Computed values

Crystal	Case	Functional	Remark	Initial-state Zn 1s core-level binding energy shift relative to the Zn average in the defect-free film [eV]	Initial-state Zn 1s core-level binding energy shift relative to the same atom in the defect-free structure [eV]
amorphous oxide of In and Zn in the atomic ratio 2:1	Zn atom (bonded to 4 O; 3.97 Å from the defect) at an O vacancy holding one H (charge +1; as H on metal; the missing O was bonded to 4 In; nearest metals In at 1.9 Å, In at 2.4 Å, In at 2.4 Å, In at 2.8 Å and Zn at 3.5 Å)	DFT (r2SCAN)	not checked against measurements; a learned potential made the glass; without the cell's charged background, about 0.2 eV higher per unit of positive charge; with the core hole its sign may differ	-0.50	-0.04
amorphous oxide of Ga and Zn in the atomic ratio 1:2	Zn atom (bonded to 4 O; 3.36 Å from the defect) at an O vacancy holding two H (charge 0; as two H on metals; the missing O was bonded to 1 Ga and 3 Zn; nearest metals Ga at 1.7 Å, Zn at 2.2 Å, Zn at 2.4 Å, Zn at 2.5 Å and Zn at 3.3 Å)	DFT (r2SCAN)	not checked against measurements; a learned potential made the glass; includes a lasting rearrangement of the glass; with the core hole its sign may differ	0.01	-0.08
amorphous oxide of Ga and Zn in the atomic ratio 1:5	Zn atom (bonded to 4 O; 3.96 Å from the defect) at an O vacancy holding two H (charge +2; as one H on metal and a hydroxyl; the missing O was bonded to 1 Ga and 3 Zn; nearest metals Ga at 1.8 Å, Zn at 1.9 Å, Zn at 2.5 Å, Ga at 3.2 Å and Zn at 3.2 Å)	DFT (r2SCAN)	not checked against measurements; a learned potential made the glass; without the cell's charged background, about 0.2 eV higher per unit of positive charge; with the core hole its sign may differ	0.08	-0.04
amorphous oxide of In and Zn in the atomic ratio 1:5	Zn atom (bonded to 4 O; 2.74 Å from the defect) at interstitial H (charge -1; as a hydroxyl; nearest metals Zn at 2.4 Å, Zn at 2.4 Å, In at 2.6 Å, Zn at 2.7 Å and In at 2.9 Å)	DFT (r2SCAN)	not checked against measurements; a learned potential made the glass; it may ionize in a larger cell; metals trap two of the electrons, and in HSE06 such forms are almost never as stable as charge +1; without the cell's charged background, about 0.2 eV higher per unit of positive charge; with the core hole its sign may differ	-0.27	-0.19
amorphous oxide of Ga and Zn in the atomic ratio 5:1	Zn atom (bonded to 5 O; to 4 O without the defect; 3.56 Å from the defect) at an O vacancy holding one H (charge +1; as H on metal; the missing O was bonded to 3 Ga; nearest metals Ga at 1.6 Å, Ga at 1.9 Å, Ga at 2.3 Å, Ga at 3.2 Å and Ga at 3.6 Å)	DFT (r2SCAN)	not checked against measurements; a learned potential made the glass; includes a lasting rearrangement of the glass; without the cell's charged background, about 0.2 eV higher per unit of positive charge; with the core hole its sign may differ	-0.22	-0.04
amorphous oxide of Ga and Zn in the atomic ratio 2:1	Zn atom (bonded to 3 O; to 4 O without the defect; 2.70 Å from the defect) at an O vacancy with one H 2.0 Å away (charge -1; as H on metal; the missing O was bonded to 2 Ga and 2 Zn; the metals nearest to the vacant site are Ga at 1.5 Å, Zn at 1.6 Å, Ga at 2.0 Å, Zn at 2.7 Å and Zn at 2.8 Å)	DFT (r2SCAN)	not checked against measurements; a learned potential made the glass; metals trap two of the electrons; without the cell's charged background, about 0.2 eV higher per unit of positive charge; with the core hole its sign may differ	0.40	0.45
amorphous phase of In-Ga-Zn-O with 1:1:4 cation stoichiometry	Zn atom (neighbours O at 1.91, 2.04 and 2.16 Å; H at 1.65 Å; nearest metal Zn at 2.76 Å; 1.65 Å from the defect) at an O vacancy with one H 2.1 Å away (charge -1; as H on metal; the missing O was bonded to 1 Ga and 2 Zn; the metals nearest to the vacant site are Ga at 1.5 Å, Zn at 1.6 Å, Zn at 1.9 Å, Ga at 3.3 Å and Zn at 3.4 Å)	DFT (r2SCAN)	not checked against measurements; a learned potential made the glass; it may ionize in a larger cell; metals trap two of the electrons, and in HSE06 such forms are almost never as stable as charge +1; without the cell's charged background, about 0.2 eV higher per unit of positive charge; with the core hole its sign may differ	0.57	0.66
amorphous In-Zn oxide (In:Zn = 1:2)	Zn atom (bonded to 5 O; to 4 O without the defect; 2.68 Å from the defect) at an O vacancy holding two H (charge +2; as one H on metal and a hydroxyl; the missing O was bonded to 2 In and 2 Zn; nearest metals Zn at 1.9 Å, In at 2.4 Å, Zn at 2.7 Å, In at 2.7 Å and Zn at 3.1 Å)	DFT (r2SCAN)	not checked against measurements; a learned potential made the glass; without the cell's charged background, about 0.2 eV higher per unit of positive charge; with the core hole its sign may differ	-0.08	0.15
amorphous phase of In-Ga-Zn-O with 2:1:3 cation stoichiometry	Zn atom (bonded to 4 O; 2.85 Å from the defect) at interstitial H (charge -1; as a hydroxyl; nearest metals In at 2.5 Å, In at 2.5 Å, Zn at 2.9 Å, In at 2.9 Å and Zn at 3.0 Å)	DFT (r2SCAN)	not checked against measurements; a learned potential made the glass; metals trap two of the electrons, and in HSE06 such forms are almost never as stable as charge +1; includes a lasting rearrangement of the glass; without the cell's charged background, about 0.2 eV higher per unit of positive charge; with the core hole its sign may differ	0.31	0.16
amorphous oxide of In and Zn in the atomic ratio 1:1	Zn atom (bonded to 4 O; to 5 O without the defect; 2.46 Å from the defect) at an O vacancy (charge +2; the missing O was bonded to 2 In and 2 Zn; nearest metals In at 2.2 Å, Zn at 2.3 Å, Zn at 2.5 Å, In at 2.7 Å and Zn at 2.9 Å)	DFT (r2SCAN)	not checked against measurements; a learned potential made the glass; includes a lasting rearrangement of the glass; without the cell's charged background, about 0.2 eV higher per unit of positive charge; with the core hole its sign may differ	0.24	0.32
amorphous In-Ga-Zn oxide (In:Ga:Zn = 2:3:1)	Zn atom (bonded to 4 O; 2.28 Å from the defect) at interstitial H (charge -1; as a hydroxyl; nearest metals Zn at 2.3 Å, Zn at 2.4 Å, Ga at 2.5 Å, Ga at 2.6 Å and Zn at 2.7 Å)	DFT (r2SCAN)	not checked against measurements; a learned potential made the glass; metals trap two of the electrons, and in HSE06 such forms are almost never as stable as charge +1; without the cell's charged background, about 0.2 eV higher per unit of positive charge; with the core hole its sign may differ	-0.07	0.07
a-InGaZnO₄ cooled at a rate of 3 × 10¹² K/s	Zn atom (bonded to 4 O; 3.46 Å from the defect) at interstitial H (charge -1; as H on metal; nearest metals Ga at 1.8 Å, In at 1.9 Å, Ga at 2.6 Å, In at 2.8 Å and Zn at 3.5 Å)	DFT (r2SCAN)	not checked against measurements; a learned potential made the glass; usually not the lowest form at this charge; includes a lasting rearrangement of the glass; without the cell's charged background, about 0.2 eV higher per unit of positive charge; with the core hole its sign may differ	-0.01	0.06
amorphous phase of In-Ga-Zn-O with 1:3:6 cation stoichiometry	Zn atom (bonded to 4 O; 3.49 Å from the defect) at an O vacancy holding two H (charge +2; as one H on metal and a hydroxyl; the missing O was bonded to 1 Ga and 3 Zn; nearest metals Ga at 1.6 Å, Zn at 2.1 Å, Zn at 2.1 Å, Zn at 2.6 Å and In at 3.4 Å)	DFT (r2SCAN)	not checked against measurements; a learned potential made the glass; without the cell's charged background, about 0.2 eV higher per unit of positive charge; with the core hole its sign may differ	0.01	0.11
amorphous phase of In-Ga-Zn-O with 5:1:6 cation stoichiometry	Zn atom (bonded to 5 O; 3.26 Å from the defect) at interstitial H (charge +1; as a hydroxyl; nearest metals In at 2.6 Å, In at 2.6 Å, Zn at 2.7 Å, Zn at 2.7 Å and In at 3.0 Å)	DFT (r2SCAN)	not checked against measurements; a learned potential made the glass; without the cell's charged background, about 0.2 eV higher per unit of positive charge; with the core hole its sign may differ	-0.09	-0.07
amorphous Ga-Zn oxide (Ga:Zn = 1:1)	Zn atom (bonded to 4 O; to 6 O without the defect; 3.34 Å from the defect) at interstitial H (charge -1; as a hydroxyl; nearest metals Zn at 2.3 Å, Zn at 2.4 Å, Ga at 2.6 Å, Zn at 2.9 Å and Ga at 2.9 Å)	DFT (r2SCAN)	not checked against measurements; a learned potential made the glass; metals trap two of the electrons; includes a lasting rearrangement of the glass; without the cell's charged background, about 0.2 eV higher per unit of positive charge; with the core hole its sign may differ	-0.17	0.46